First-principles data

orthorhombic TlGa3I4 in Cmmm by r²SCAN+rVV10 shifted to the HSE06 gap -> refractive index at 589 nm (along a) 3.15, refractive index at 589 nm (along b) 3.15, refractive index at 589 nm (along c) 3.14
monoclinic CrV2(PO4)3 in C2/c by r²SCAN+U shifted to the HSE06 gap -> refractive index at 589 nm (at 58° from a) 1.89, refractive index at 589 nm (along b) 1.89, refractive index at 589 nm (at 25° from c) 1.93
triclinic C26H24CoN10O4S4 in P-1 by r²SCAN+rVV10 shifted to the HSE06 gap -> refractive index at 589 nm (at 45° from b) 1.66, refractive index at 589 nm (at 24° from a) 2.02, refractive index at 589 nm (at 23° from c) 2.41
orthorhombic KAuCO3 in Ibca by r²SCAN shifted to the HSE06 gap -> refractive index at 589 nm (along a) 2.06, refractive index at 589 nm (along b) 2.16, refractive index at 589 nm (along c) 1.97